Calculated properties

We ran PBE0-D3(BJ) on the gas-phase reaction TaPhF4 → TaF4 + Ph (remark: not checked against measurements) and found that its BDE_298 is 326.2 kJ/mol and its reaction entropy at 298 K and 1 bar is 188 J/(mol K).
We ran r²SCAN on tetragonal (P42/nmc) ZrO2 with Si on 6.25% of the cation sites, with the dopants filling adjacent cation planes in turn, normal to the polar phase's c axis (stress-free, Zr30Si2O64 cell) (remark: the same calculation in r2SCAN+rVV10 missed its lab check) and found that its average clamped static dielectric constant is 44.1, its smallest principal component of the clamped static dielectric tensor is 20.4, its intermediate principal static dielectric constant at constant strain is 48.3 and its highest principal static relative permittivity at constant strain is 63.7.
When the reaction aniline → aniline* (which only swaps a proton with the surface) on amorphous HfO2 with 6.7 OH/nm² (at a gas pressure of 10 Pa, in a 1.19 nm² simulation cell) is calculated with transition-state theory on optB88-vdW//r2SCAN+rVV10 (remark: r2SCAN+rVV10 missed its lab check on sticking probabilities; one patch of a glass that a learned potential made; other bonds change too; the product can fall back, so it assumes a further step that takes 1 s; the saddle may be that of another motion; the step only swaps a proton, and leaves the molecule whole; with estimated vibrations), the log10 of the net rate per site in s⁻¹ at 150 °C, ignoring competing reactions is -0.4, the log10 of the net rate per site in s⁻¹ at 250 °C, ignoring competing reactions is -1.0, the log10 of the net rate per site in s⁻¹ at 350 °C, ignoring competing reactions is -3.1 and the log10 of the net rate per site in s⁻¹ at 450 °C, ignoring competing reactions is -4.6.
We ran LDA on Ca-substituted polar orthorhombic ZrO2 with Ca on 3.12% of cation sites and 1.56% of the O sites vacant to compensate it (film orientation (001), biaxial strain +2%, one Zr31CaO63 SQS, switching path: uniform, via Pbcm, oxygen through the cation planes) (remark: not checked against measurements) and found that its energy barrier to polarisation reversal, ΔE_b is 128.8 meV per formula unit, its energy difference between the reversed and initial states at fixed dopant positions is -0.1 meV per formula unit and its spontaneous polarization P_s (half the switched charge along c) is 66.2 μC cm⁻².
We ran HSE06 on r2SCAN+rVV10 geometries on charge-compensated La/Ce co-doped polar orthorhombic HfO2 (Pca2_1) with La on 12.5% and Ce on 6.25% of cation sites and vacancies on 3.12% of O sites (zero external stress, random alloy modelled by one Hf26La4Ce2O62 SQS) (remark: not checked against measurements; the polar phase is strongly distorted) and found that its calculated band gap (counting any defect levels) is 3.40 eV.
When the reaction Mo(N(CH3)2)* → Mo(CH3NCH2)* + H* on Si-terminated tetragonal MoSi2(112) is calculated with harmonic transition-state theory on rev-vdW-DF2 (remark: this method missed its lab check on barriers; the barrier may be too low, as DFT didn't follow the whole path), the decadic logarithm of the forward rate coefficient in s⁻¹ at 200 °C is 8.4, the decadic logarithm of the forward rate coefficient in s⁻¹ at 300 °C is 9.2, the decadic logarithm of the forward rate coefficient in s⁻¹ at 400 °C is 9.7 and the log10 of the reverse reaction rate per site in s⁻¹ at unit coverages and 300 °C is 6.7.
When interstitial Zn in alpha-quartz SiO2 (P3221) is calculated with G₀W₀@r2SCAN + r2SCAN relaxation energies (remark: a lower state may be missing; an unsure finite-size correction; a charge may not be stable; the host's gap may be too narrow; not converged with the cell's size; not checked against measurements), the ε(+1/+2) − E_v is 5.86 eV.
When *SiHBr3 → *SiBr3 + *H over Mo(110) is calculated with r2SCAN+rVV10//rev-vdW-DF2 (remark: the same calculation in rev-vdW-DF2 missed its lab check; it probably has a faster way to split; the saddle is mainly another motion than the bond's breaking; further bonds break past the saddle), the E_a from the adsorbed reactant is 0.22 eV and the E_TS − E(gas-phase reactant) is -0.86 eV.
When gaseous Zn(NiPr2)⁻ (singlet, anion of: (diisopropylamido)zinc) is calculated with ωB97X-D3(BJ), the distance between Zn and N is 2.118 Å.
When a silicon dangling bond back-bonded to three nitrogen atoms near the interface of Si3N4 on polar GaN faces (1.0 Å into the amorphous Si3N4 from interface 2, the N face, (000-1), of GaN against Si3N4, total charge 0, reaction: Si• + H2 → Si-H + H) is calculated with HISS (remark: one path at one site in one model; not checked against measurements), the E_IS relative to neutral DB + H2(g) is 0.13 eV, the energy of the transition state with respect to the neutral dangling bond plus free H2 is 0.70 eV and the ΔE_rxn (separated reactants → separated products) is 0.49 eV.
We ran r2SCAN+rVV10 on the reaction SiH4(g) → SiH3* + H* (dissociative adsorption) at the two atoms of one dimer (bare Si and bare Si) on clean Si(001)-(2×1) with a single subsurface Ga dopant atom just under the site (surface cell area 2.36 nm²) (remark: not checked against measurements) and found that its E_ads before reaction (negative = bound) is -0.40 eV and its energy of the product relative to the separated reactants is -2.24 eV.
We ran r2SCAN+rVV10//rev-vdW-DF2 on the decomposition of adsorbed Ta(NH3)Cl2 to adsorbed Ta(NH2)Cl2 and adsorbed H on the nitrogen-terminated (10-11) face of ε-TaN (remark: the same calculation in rev-vdW-DF2 missed its lab check) and found that its E_a from the adsorbed reactant is 0.68 eV.
When a Cl atom (in BCl2; bonded to B; one of 2 alike) of the adsorbed product of the step Si-H* + BCl3 → Si-BCl2* + HCl on H–Si(100)(2×1) with one Si–H bond per dimer atom (areal coverage of 0.85 per square nanometer) is calculated with HSE06 ΔSCF on r2SCAN+rVV10 geometries (remark: not checked against measurements; the product may have lower forms), the ΔBE(Cl 2p3/2) vs. Cl bonded to B in BCl3(g) is -2.16 eV.
We ran HSE06-D3//r2SCAN+rVV10 on (2,4-dimethylpentadienyl)(ethylcyclopentadienyl)ruthenium adsorbed on β-Si3N4(0001) with 6.0 NH2 and 6.0 NH per nm² (not dissociated, surface concentration 0.67E14 cm-2) (remark: not checked against measurements) and found that its E_slab+ads − E_slab − E_ads,free is -0.80 eV.
We ran PBEsol + dilute-defect thermodynamics on an Al vacancy defect in Al3Ti (I4/mmm) (Al(4d) site in the D0_22 phase) (remark: not checked against measurements) and found that its low-temperature effective formation energy at exact stoichiometry is 2.59 eV.
We ran harmonic transition-state theory on RPBE//rev-vdW-DF2 on H scission step BHOC(CH3)(CHC(CH3)(O))* → BOC(CH3)(CHC(CH3)(O))* + H* on the (0001) facet of Ru and found that its decadic logarithm of the forward rate coefficient in s⁻¹ at 200 °C is 9.6, its decadic logarithm of the forward rate coefficient in s⁻¹ at 300 °C is 10.2, its decadic logarithm of the forward rate coefficient in s⁻¹ at 400 °C is 10.7 and its log10 of the reverse reaction rate per site in s⁻¹ at unit coverages and 300 °C is 9.6.
We ran rev-vdW-DF2 on the reaction Ti(CH3CH(CH3)O)2(NH)* → Ti(CH3CH(CH3)O)2N* + H* on N/Ti-terminated TiN(100) and found that its d_TS(N-H), breaking bond is 1.39 Å, its magnitude of the imaginary vibrational wavenumber at the saddle point, slab kept rigid is 1415 cm-1, its transition-state net Bader charge of the adsorbate is -0.44 e and its ΔZPE‡ (forward) is -0.10 eV.
When tetragonal (P42/nmc) HfO2 with uncompensated vacancies on 1.56% of the O sites (clamped to the polar phase's (111) plane at 0% biaxial strain, in its own lowest orientation, Hf32O63 cell) is calculated with r2SCAN+rVV10, the density ρ is 10.602 g/cm3 and the effective infrared-active mode frequency is 147 cm-1.
We ran r²SCAN on a Zn atom (bonded to 4 O; to 5 O without the defect; 2.42 Å from the defect) at an O vacancy (charge +2; the missing O was bonded to 1 In, 2 Ga and 1 Zn; nearest metals Ga at 2.1 Å, In at 2.2 Å, Ga at 2.3 Å, Zn at 2.4 Å and Ga at 3.6 Å) in amorphous InGaZnO4 quenched at 270 K/ps (remark: such values missed their lab check; a learned potential made the glass) and found that its ⁶⁷Zn C_Q is 18.4 MHz and its quadrupolar asymmetry parameter η_Q is 0.25.
We ran CCSD(T)//PBE0-D3(BJ) on the gas-phase reaction Ir(thd)(CO)2 + H2 → IrH(CO)2 + Hthd (thd: 2,2,6,6-tetramethyl-3,5-heptanedionato) (remark: not checked against measurements) and found that its ΔH(298 K) of reaction is 193.7 kJ/mol.
When gaseous Fe(C4H6) (name: (butadiene)iron) is calculated with ωB97X-D3(BJ), the zero-point vibrational energy (ZPVE) is 2.335 eV.
When an In atom (bonded to 5 O; to 6 O without the defect; 2.62 Å from the defect) at an O vacancy holding one H (charge +1; as H on metal; the missing O was bonded to 3 In and 1 Zn; nearest metals Zn at 1.9 Å, In at 2.2 Å, In at 2.4 Å, In at 2.6 Å and In at 3.5 Å) in In-Ga-Zn oxide (amorphous, 2:1:1 metal atomic ratio) is calculated with LAK on r2SCAN geometries (remark: such values missed their lab check, which had only other elements; a learned potential made the glass), the ¹¹⁵In quadrupolar coupling constant C_Q is 260 MHz.
When an O atom (bonded to 4 In; 3.91 Å from the defect) at interstitial H (charge -1; as a hydroxyl; nearest metals In at 2.3 Å, In at 2.4 Å, In at 2.4 Å, In at 2.8 Å and In at 2.9 Å) in In-Ga-Zn oxide (amorphous, 3:1:2 metal atomic ratio) is calculated with HSE06 on r2SCAN geometries (remark: such values missed their lab check; a learned potential made the glass; it may ionize in a larger cell; metals trap two of the electrons, and in HSE06 such forms are almost never as stable as charge +1), the NQCC C_Q for ¹⁷O is 2.44 MHz.
We ran r2SCAN+rVV10 on polar orthorhombic (Pca21) HfO2 with Ca on 3.12% of the cation sites and compensating vacancies on 1.56% of the O sites (stress-free, one quasi-random Hf31CaO63 cell, uniform polarization reversal with the polar and spacer layers swapping roles) and found that its mean anion displacement relative to the cations is 0.545 Å and its path-averaged Z* per anion is -1.95 e.
When gaseous SbCl2I (name: dichloroiodoantimony) is calculated with ωB97M-V without VV10//ωB97X-D3(BJ), the molecular dipole moment is 2.21 D.
We ran BEEF-vdW on rev-vdW-DF2 geometries on an ordered monolayer of the thiol C11H25NS (R-SH → RS* + ½ H2, R = 11-aminoundecyl) on bare Cu(111) (3.64 molecules per nm², 1 per cell) (remark: not checked against measurements) and found that its work function of the bare surface is 4.99 eV.
We ran HSE06 ΔSCF on a Si atom (bonded to 4 O at 1.61 to 1.65 Å; 4.7 Å from the defect's centre; 4.1 Å into the amorphous SiO2 from the interface) at a Si dangling bond (backed by three O) (charge 0; spin moment 1 μB; 3.5 Å into the amorphous SiO2 from the interface) in a stack of SiO2 on Si(110) (model 2) (remark: atoms' shifts narrowly missed their lab check; one small model of the interface; the mean of any spin-split line; the frozen core made Si's shifts 12% too large in test molecules) and found that its Si 2p core-level shift relative to the same atom in the defect-free structure is 0.01 eV.
We ran r²SCAN on the recoil ejection of Si from the surface of bare Si0.5Ge0.5(100), with buckled dimers (p(2×2)) (kick 50° from the outward normal at a random open azimuth to the Si atom, which has 3 Si-Ge bonds to the surface and lies 0.88 Å below the highest atom, 1.22 nm² cell at 0 K) (remark: Bader's method divides the host's own bonds unreliably) and found that its initial Bader charge of the Si recoil atom is 0.23 e and its average Bader charge on the bonded Ge neighbours prior to recoil is -0.16 e.
We ran HSE06 (partly with r2SCAN force constants) + T-matrix and Boltzmann transport on Fe substituting for C in 4H-SiC (4H structure, C(k) site, charge state 0, Fe off-site as in an interstitial–vacancy complex, 1E20 defects/cc, isotropic average) (remark: the same calculation in r2SCAN missed its lab check; from a small supercell, whose images affect the defect strongly) and found that its lattice contribution to the thermal conductivity at 200 K is 271 W m⁻¹ K⁻¹, its lattice contribution to the thermal conductivity at 400 K is 121 W m⁻¹ K⁻¹ and its lattice contribution to the thermal conductivity at 600 K is 84.8 W m⁻¹ K⁻¹.
We ran r2SCAN+rVV10 on an inhibitor layer of imidazole (bound by imidazole → imidazole*) on amorphous Al2O3 with 7.2 OH per nm² (1.11 nm² cell, 0.9 molecules per nm²) (remark: one patch of a glass that a learned potential made; the slab has a lower form) and found that its mean nitrogen-aluminum bond length to the surface is 2.00 Å, its mean q_B of the largest adsorbed fragment of each molecule is 0.02 e and its μ_cell(inhibited) − μ_cell(uninhibited), positive for the positive end outward is 0.80 e Å.
We ran HSE06 on r2SCAN geometries on an O atom (bonded to 2 In and 1 Ga; 3.20 Å from the defect) at an O vacancy (charge 0; the missing O was bonded to 1 In and 3 Ga; nearest metals In at 1.5 Å, Ga at 1.6 Å, Ga at 2.7 Å, Ga at 2.7 Å and Ga at 3.1 Å) in indium gallium oxide (amorphous, 1 In per 1 Ga) (remark: such values missed their lab check; a learned potential made the glass; includes a lasting rearrangement of the glass) and found that its NQCC C_Q for ¹⁷O is 6.32 MHz.
When the decomposition of surface-bound NH3 to surface-bound NH2 and H on Ir(111) with 7.8 coadsorbed NH per nm² (1.03 nm² surface supercell) is calculated with harmonic transition-state theory on RPBE//rev-vdW-DF2, the log10 of the reverse reaction rate per site in s⁻¹ at unit coverages and 300 °C is 5.9 and the log10 of the reactive sticking coefficient at 300 °C, neglecting site blocking by the layer is -14.8.